Computed values

1. Ca2Sn4SeS5 (space group Cmmm): r²SCAN (remark: doubtful: the cell and its end members may not have kept one structure) ΔH_mix relative to CaSn₂S₃ (I4/mmm) and CaSn₂Se₃ (I4/mmm) 12.32 meV/atom